DFT results

ωB97M-V//ωB97X-D3(BJ) gives the unimolecular decomposition SiH(OSiH3)⁻ → SiH3O + SiH⁻ in vacuum (remark: not checked against measurements) a D(0 K) of 4.78 eV.
PBE0-D3(BJ) gives gaseous Ti(NCO)(NMe2)3 a dipole moment of 4.56 D, an E_HOMO of -6.55 eV, a theoretical E_gap (HOMO-LUMO) of 5.62 eV, a ZPVE of 679.0 kJ mol⁻¹, a S°_298 of 579 J/(mol K) and a calculated harmonic wavenumber of the strongest IR absorption band of 2336 1/cm.
transition-state theory on optB88-vdW//r2SCAN+rVV10 gives the reaction Zr(NMe2)4 → C8H23N4Zr* + H* (by C-H scission; Zr(NMe2)4 = tetrakis(dimethylamido)zirconium) at a full inhibitor layer of aniline (bound by aniline → C6H6N* + ½ H2; 2.0 per nm²), less one molecule per cell, on bare W(110) surface (lateral cell area 1.48 nm², under 10 Pa of gas) (remark: not checked against measurements; from a constrained structure, not a true saddle; with estimated vibrations) an activation energy of the reaction from the adsorbed state, from the local Arrhenius slope at 250 °C of 0.35 eV, a log10 k_fwd (k_fwd in s⁻¹, adsorbed reactant) at 250 °C of 9.7, a lg(k_rev/s⁻¹), T = 250 °C of -1.0 and a log10 of the reaction probability at 250 °C of 0.0.
RPBE ΔSCF on r2SCAN+rVV10 geometries predicts that a C atom (bonded to 2 H and 2 C; one of 2 alike) of intact adsorbed BuNH2 on half-monolayer (2×1) phase of O in triply coordinated sites on Mo(110) (coverage = 0.89/nm2) (remark: not checked against measurements; the hole is probably overscreened in this small cell) has a core-level C 1s binding-energy shift (relative to C bonded to 2 H and 2 C in gaseous BuNH2, 1.52 and 1.52 Å from its heavy neighbours, after adding the adsorbate-free surface's work function) of -0.41 eV.
rev-vdW-DF2 gives ZnCl_ads → Zn_ads + Cl_ads on the (111) surface of copper a Zn-Cl bond length in the transition state (breaking bond) of 2.55 angstrom, a magnitude of the imaginary vibrational wavenumber at the saddle point, slab kept rigid of 39 1/cm, a net charge on the adsorbate at the saddle point (Bader partitioning) of -0.21 e and a zero-point energy correction to the forward activation energy of -0.01 eV.
B2GP-PLYP-D3(BJ)//ωB97X-D3(BJ) predicts that gaseous CHCl=CHCl (name: (Z)-1,2-dichloroethylene) (remark: not checked against measurements) has an adiabatic electron affinity with substantial bond lengthening in the anion of 0.05 eV and a vertical detachment energy (VDE) of the highly stretched anion of 2.61 eV.
r2SCAN+rVV10 predicts that an antiparallel ZrSe2 bilayer at the midpoint of the sliding path from AbC AcB to AbC BaC (εxx = εyy = +2%, atomic planes listed from the bottom, A/B/C for anions and a/b/c for cations) (remark: not checked against measurements) has an energy difference relative to the AbC AcB stacking configuration of 13.54 meV per unit cell and a spacing of the atomic planes bounding the van der Waals gap of 3.261 angstrom.
DFT-r2SCAN predicts that nitrogen at an interstitial site complexed with a silicon-for-hafnium substitution in baddeleyite-type HfO2 (charge +3, C1 symmetry, atom: the defect's Si, with 4 O and 1 N as neighbours) has a highest single-atom vibrational wavenumber with all other atoms frozen of 626 1/cm, an Einstein wavenumber along the intermediate principal axis (all other atoms fixed) of 525 1/cm and an Einstein wavenumber along the softest principal axis (all other atoms fixed) of 497 1/cm.
rev-vdW-DF2 predicts that inward diffusion of B at the Ru/Si-terminated CsCl-type RuSi(110) surface (1.4 B atoms/nm², from the lowest-energy site within 2.15 Å below the surface to the lowest-energy site at a depth of 2.15–4.3 Å) (remark: not checked against measurements; a host atom moved far off its site) has an Ea (overall, without ZPE) of 2.76 eV, a zero-point vibrational energy (ZPVE) correction to the barrier height of 0.01 eV and a prefactor of the rate constant at 300 °C of 3.8e+12 s⁻¹.
DFT-HSE06 gives a zinc-for-silicon substitution in zinc-blende SiC (most stable geometry for each charge state) (remark: not checked against measurements) an ε(0/-1) − E_VBM at ΔV/V = -1.5% (hydrostatic) of 0.819 eV, an ε(0/-1) − E_VBM at ΔV/V = +1.5% (hydrostatic) of 0.801 eV, an Ev-referenced 0/-1 charge-state transition energy at -2% biaxial strain in the (001) plane, most favourable orientation of 0.802 eV, an Ev-referenced 0/-1 charge-state transition energy at +2% biaxial strain in the (001) plane, most favourable orientation of 0.706 eV and a thermodynamic transition level (0/-1) relative to the valence band maximum, uniaxial stress along [110] giving -1% strain, energetically preferred orientation of 0.747 eV.
rev-vdW-DF2//r2SCAN+rVV10 gives the reaction Sn (adatom) + Sb (top layer) → Sn (top layer) + Sb (adatom) (an adatom's exchange into the top layer) on clean antimony-terminated silicon (001) surface, 2×1 (lateral cell area of 2.36 nm²) (remark: not checked against measurements; the path was followed in a higher electronic state) an energy change of the reaction of 0.80 eV.
r2SCAN+rVV10 on rescaled r2SCAN geometries gives helium at an interstitial site in RuAl (#221) (in a 1 bar helium atmosphere, barring compound formation) (remark: not checked against measurements) a base-10 logarithm of the solid solubility of helium at 100 °C in atoms per matrix atom of -69.6, a base-10 logarithm of the solid solubility of helium at 400 °C in atoms per matrix atom of -41.3 and a base-10 logarithm of the solid solubility of helium at 800 °C in atoms per matrix atom of -28.1.
r2SCAN+rVV10//rev-vdW-DF2 predicts that CH3C(CH2)NCCH2 adsorbed on Si-terminated NiSi2(111) (remark: the same calculation in rev-vdW-DF2 missed its lab check on binding energies) has a G_ads (harmonic), 10 Pa, 200 °C of -1.22 eV, a G_ads (harmonic), 10 Pa, 300 °C of -0.90 eV and a G_ads (harmonic), 10 Pa, 400 °C of -0.59 eV.
DFT-HSE06 gives a molybdenum-for-zirconium substitution in baddeleyite (ZrO2) (spin-polarized, total moment 2 μB at charge state 0 and 3 μB at charge state -1) a ΔQ in the one-dimensional configuration coordinate diagram (0/-1) of 3.01 amu^½ Å and a maximum atomic displacement between charge states 0 and -1 of 0.33 angstrom.
DFT-HSE06 predicts that an aluminum-for-zinc substitution in wurtzite ZnO (#186) has a r_min(Al–O), charge state q = +1 of 1.79 angstrom and an off-centre displacement of the Al atom at charge +1 of 0.01 angstrom.
DFT-r2SCAN predicts that a Zn atom (bonded to 4 O; 2.88 Å from the defect) at an O vacancy holding one H (charge -1; as H on metal; the missing O was bonded to 1 In, 1 Ga and 1 Zn; nearest metals Ga at 1.6 Å, In at 2.2 Å, Zn at 2.9 Å, In at 3.3 Å and In at 3.5 Å) in amorphous indium gallium zinc oxide with an atomic ratio of In:Ga:Zn = 5:1:6 (remark: not checked against measurements; a learned potential made the glass; it may ionize in a larger cell; metals trap two of the electrons, and in HSE06 such forms are almost never as stable as charge +1; without the cell's charged background, about 0.2 eV higher per unit of positive charge; with the core hole its sign may differ) has an initial-state Zn 1s core-level shift (CLS) from the mean Zn binding energy in the defect-free film of 0.07 eV and a change in the atom's initial-state Zn 1s binding energy on introducing the defect of -0.08 eV.
rev-vdW-DF2 gives S in place of one Al atom 2.3 Å below the Al-terminated θ-CuAl2(001) surface (S relaxes off the site) (remark: metastable, as the impurity lies over 1 eV lower away from the site) a vertical offset of S above the highest atoms of the clean substrate of -1.47 angstrom, a S offset from the lattice site of 0.91 angstrom, a S–Al NN distance of 2.42 angstrom, a S–Cu NN distance of 2.48 angstrom, a QTAIM charge of S of -1.36 e and a max. host atom displacement of 0.52 angstrom.
r2SCAN+rVV10 on rescaled rev-vdW-DF2 geometries predicts that In in place of one Al atom 4.1 Å below the Al/Co-terminated CoAl(110) surface (remark: the same calculation in rev-vdW-DF2 missed its lab check on pure metals; the slab may have a lower magnetic state) has an In-on-Al defect formation energy E_f (chemical potentials: gas-phase InH3 − 3/2 H2 for In, elemental solid for Al) of 0.26 eV.
B2GP-PLYP-D3(BJ)//ωB97X-D3(BJ) predicts that gaseous ZnH(NEtMe) (name: (ethylmethylamido)hydridozinc) (remark: not checked against measurements; the ion is at best metastable) has an EA_ad of -0.35 eV and a vertical electron detachment energy of the anion of 0.50 eV.
DFT-r2SCAN predicts that an O atom (bonded to 1 In, 1 Ga and 1 Zn; 3.05 Å from the defect) at interstitial H (charge -1; as H on metal; nearest metals Ga at 1.8 Å, In at 1.9 Å, Ga at 2.7 Å, Zn at 3.0 Å and In at 3.1 Å) in am-InGaZnO4 (remark: not checked against measurements; a learned potential made the glass; usually not the lowest form at this charge; without the cell's charged background, about 0.2 eV higher per unit of positive charge; with the core hole its sign may differ) has an initial-state O 1s core-level shift (CLS) from the mean O binding energy in the defect-free film of -0.03 eV and a change in the atom's initial-state O 1s binding energy on introducing the defect of 0.09 eV.
HSE06 on r2SCAN geometries gives a Ga atom (neighbours O at 1.80, 1.82, 1.87 and 1.91 Å; nearest metal Ga at 3.20 Å; 4.25 Å from the defect) at an O vacancy (charge +1; the missing O was bonded to 2 Ga and 1 Zn; nearest metals Zn at 1.9 Å, Ga at 1.9 Å, Ga at 2.5 Å, Ga at 3.1 Å and Ga at 3.2 Å) in amorphous ternary oxide containing gallium and zinc in a mole ratio of 2 to 1 (remark: not checked against measurements; a learned potential made the glass; this method's Ga and In couplings were 30 to 70% too small in two measured radicals; the isotropic part lacks core polarization; this form is never the stable one in HSE06) an isotropic hyperfine parameter for ⁶⁹Ga of 55.3 MHz, a smallest-magnitude ⁶⁹Ga A-tensor principal value of 51.9 MHz, an intermediate-magnitude principal value of the ⁶⁹Ga hyperfine tensor of 52.2 MHz and a ⁶⁹Ga HFC tensor principal value of greatest magnitude of 62.0 MHz.
transition-state theory on r2SCAN+rVV10 predicts that the reaction [C2H3O2]* + MoF6 → F* + [C2H3O2]MoF5 at a full inhibitor layer of acetic acid (bound by AcOH + NH2* → C2H3O2* + NH3; 4.3 per nm²), less one molecule per cell, on non-crystalline Si3N4 with 4.3 surface NH2 and 4.3 surface NH per square nanometer (lateral cell area 1.16 nm², under 10 Pa of gas) (remark: not checked against measurements; a higher saddle may lie on the way; an unconfirmed saddle; its edge-sharing tetrahedra may be unusually reactive; one patch of a glass that a learned potential made; the slab has a lower form; with estimated vibrations) has a log10(ν / s⁻¹) of the reaction out of the adsorbed state at 400 °C of 13.2 and a log10 k_fwd (k_fwd in s⁻¹, adsorbed reactant) at 400 °C of 2.1.
PBE0-D3(BJ)//ωB97X-D3(BJ) gives the gas-phase dissociative electron attachment e⁻ + ZnFCl → ZnCl + F⁻ (remark: not checked against measurements) a thermochemical threshold at 0 K of 1.77 eV.
TASK predicts that an O vacancy near the interface of Al2O3 on GaN(0001) (0.8 Å into the amorphous Al2O3 from interface 1, the Ga face, (0001), of GaN against Al2O3, at a site bonded to 2 Al + 1 Ga) (remark: one site in one model; a metastable level in HSE06; a lower structure may be missing; the same calculation in HSE06 missed its lab check) has a +2/+1 trap level above the GaN valence band edge of 1.90 eV.